Simulation summary

| crystal | case | theory | remark | log10 of the net rate per site in s⁻¹, ignoring competing reactions (150 °C) | log10 of the net rate per site in s⁻¹, ignoring competing reactions (250 °C) | log10 of the net rate per site in s⁻¹, ignoring competing reactions (350 °C) |
|---|---|---|---|---|---|---|
| amorphous SiO2 surface bearing 4.1 OH groups per nm² | reaction O-H* + Ta(NtBu)(NMe2)3 → O-Ta(NHtBu)(NMe2)3* (Ta(NtBu)(NMe2)3 = (tert-butylimido)tris(dimethylamido)tantalum) at a full inhibitor layer of (dimethylamino)trimethylsilane (bound by SiMe3(NMe2) + H* → SiC3H9* + C2H7N; 2.8 per nm²), 1.45 nm² surface unit cell, gas-phase pressure of 10 Pa | transition-state theory on ωB97M-V//r2SCAN+rVV10 | not checked against measurements; one patch of a glass that a learned potential made; the product can fall back, so it assumes a further step that takes 1 s; the slab has a lower form; with estimated vibrations | -27.0 | -25.2 | -23.9 |